DFT results

Compound & System & Method & Remark & Result \\
\hline
Xe + Hf system (two neutral atoms in free space) & lowest electronic state found, relative to the separate atoms & scalar-relativistic CCSD(T) & not checked against measurements; lacks spin-orbit coupling, which matters here & interaction potential at an internuclear distance of 3.25 Å 0.186 eV; interaction potential at an internuclear distance of 3.5 Å 0.089 eV \\
Be + P system (two neutral atoms in free space) & lowest electronic state found, relative to the separate atoms & scalar-relativistic Hartree-Fock & not checked against measurements & interaction potential at an internuclear distance of 0.7 Å 73.29 eV; interaction potential at an internuclear distance of 0.8 Å 49.13 eV; interaction potential at an internuclear distance of 0.9 Å 34.31 eV; interaction potential at an internuclear distance of 1 Å 24.20 eV; interaction potential at an internuclear distance of 1.1 Å 16.78 eV; interaction potential at an internuclear distance of 1.2 Å 11.34 eV \\
N + In system (two neutral atoms in free space) & lowest electronic state found, relative to the separate atoms & scalar-relativistic r2SCAN & not checked against measurements & interaction potential at an internuclear distance of 0.45 Å 965.4 eV; interaction potential at an internuclear distance of 0.5 Å 715.0 eV; interaction potential at an internuclear distance of 0.6 Å 396.4 eV; interaction potential at an internuclear distance of 0.7 Å 227.8 eV; interaction potential at an internuclear distance of 0.8 Å 136.4 eV; interaction potential at an internuclear distance of 0.9 Å 83.95 eV \\
an isolated pair of neutral Al and S atoms & lowest electronic state found, relative to the separate atoms & scalar-relativistic Hartree-Fock & not checked against measurements & interaction potential at an internuclear distance of 0.9 Å 84.37 eV; interaction potential at an internuclear distance of 1 Å 58.08 eV; interaction potential at an internuclear distance of 1.1 Å 39.94 eV; interaction potential at an internuclear distance of 1.2 Å 26.58 eV; interaction potential at an internuclear distance of 1.3 Å 16.65 eV; interaction potential at an internuclear distance of 1.4 Å 9.508 eV \\